First-principles data

* MoP (P-6m2), Cd diffusion via vacancies, occupying the Mo lattice site, associated with a missing Mo atom: DFT-r2SCAN (remark: a structure wasn't relaxed in its final electronic state) Bader charge of Cd (in the lowest state) 0.67 e, magnetic moment of Cd (in the lowest state) 0 μB, relaxation volume (in the lowest state) 6.9 Å³, shortest Cd-P distance (in the lowest state) 2.57 Å, shortest Cd-Mo distance (in the lowest state) 3.15 Å
* amorphous Ga-Zn oxide (Ga:Zn = 1:1), O atom (bonded to 2 Ga and 1 Zn; 3.74 Å from the defect) at an O vacancy with one H 2.5 Å away (charge -1; as H on metal; the missing O was bonded to 1 Ga and 2 Zn; the metals nearest to the vacant site are Ga at 1.6 Å, Zn at 1.7 Å, Zn at 2.2 Å, Ga at 2.9 Å and Ga at 3.3 Å): LAK on r2SCAN geometries (remark: such values missed their lab check; a learned potential made the glass; metals trap two of the electrons) quadrupole coupling C_Q of ¹⁷O 4.27 MHz
* SiO2 on (11-20) 4H-SiC, Si vacancy (charge +2; 3.8 Å into the 4H-SiC from the interface; nearest its centre are C at 0.5 Å, C at 1.6 Å and C at 1.6 Å) in a stack: PBEsol on HSE06 geometries (remark: atoms' shifts narrowly missed their lab check; one small model of the interface; atoms move off their sites) initial-state Si 2p binding-energy shift caused by the defect (one atom 3.0 Å from the defect's centre, the higher in value of 2 sorts there) 0.91 eV, initial-state Si 2p binding-energy shift caused by the defect (mean over 2 atoms 3.1 Å from the defect's centre, the lower in value of 2 sorts there) 0.98 eV, initial-state Si 2p binding-energy shift caused by the defect (mean over 2 atoms 3.1 Å from the defect's centre, the higher in value of 2 sorts there) 1.26 eV, initial-state C 1s binding-energy shift caused by the defect (one atom 3.1 Å from the defect's centre) 0.93 eV, initial-state Si 2p binding-energy shift caused by the defect (one atom 3.2 Å from the defect's centre, the lower in value of 2 sorts there) 0.91 eV, initial-state Si 2p binding-energy shift caused by the defect (one atom 3.2 Å from the defect's centre, the higher in value of 2 sorts there) 1.22 eV
* amorphous HfO2 surface at a coverage of 6.7 OH per nm², surface Hf atom (bonded to 6 O, and to O of the adsorbate; 3.0 Å below the adsorbate-free surface's top heavy atom) beside intact adsorbed SiMe3(OH), areal coverage of 0.84 per square nanometer: HSE06 ΔSCF on r2SCAN+rVV10 geometries (remark: its lab check passed, but had no case like this; one small patch, and a learned potential made the glass; less sure for a transition metal in a compound) core-level Hf 4f7/2 binding-energy shift (relative to the substrate's own line) 0.47 eV
* the reaction PF2O* → PF2* + O* on Rh(100): r2SCAN+rVV10//rev-vdW-DF2 (remark: the same calculation in rev-vdW-DF2 missed its lab check) activation barrier from the adsorbed reactant 1.41 eV
* baddeleyite (ZrO2), Al replacing Zr next to F replacing O, charge +1, spin 1/2, on the O site with 3 Zr at a mean 2.09 Å, about C1 symmetry, nucleus: O with 4 Zr at 2.15 to 2.32 Å, 2.55 Å from the atom with the most spin: DFT-HSE06 (remark: a lower, rearranged state exists) isotropic ¹⁷O hyperfine coupling a -5.50 MHz, axial ¹⁷O hyperfine coupling b (A∥ = a + 2b) -3.79 MHz, quadrupole coupling eQVzz/h of ¹⁷O -0.85 MHz, field-gradient asymmetry η 0.66, net spin on the atom (in its Voronoi cell) 0.019 electrons, net s spin on the atom (in its PAW sphere) 0.001 electrons
* Pca2_1 HfO2 (100) slab in vacuum (6 cation layers), In-doped in the outermost cation plane, 2 Hf replaced and 1 O removed per 1×2 cell of 51 Å², no adsorbates, polar axis c: r2SCAN+rVV10 (remark: not checked against measurements; the doped film is only metastable; the k-mesh can miss a band edge) ionisation energy (face near the dopants) 7.53 eV, ionisation energy (far face) 7.67 eV, electron affinity (face near the dopants) 4.59 eV, electron affinity (far face) 4.73 eV, calculated band gap (counting any surface states) 2.9 eV
* gas-phase ligand-exchange reaction Sn(N(CH3)2)4 + Al(CH3)3 → Sn(N(CH3)2)3(CH3) + Al(N(CH3)2)(CH3)2: ωB97M-V//ωB97X-D3(BJ) (remark: not checked against measurements) reaction enthalpy at 298 K -80.4 kJ/mol, Gibbs energy of reaction at 100 °C and 1 bar -86.1 kJ/mol, Gibbs energy of reaction at 200 °C and 1 bar -88.1 kJ/mol, Gibbs energy of reaction at 300 °C and 1 bar -90.3 kJ/mol, Gibbs energy of reaction at 400 °C and 1 bar -92.5 kJ/mol